DFT results

crystal, theory, log₁₀ of the forward rate constant k_f (s⁻¹) at 200 °C, log₁₀ of the forward rate constant k_f (s⁻¹) at 300 °C, log₁₀ of the forward rate constant k_f (s⁻¹) at 400 °C, log10 of the reverse reaction rate per site in s⁻¹ at unit coverages and 300 °C
decomposition of adsorbed Mo(CH2CHCH2)3 to adsorbed Mo(CH2CHCH2)2 and adsorbed CH2CHCH2 on the Mo(110) surface, harmonic transition-state theory on RPBE//rev-vdW-DF2, 12.0, 12.1, 12.2, 3.2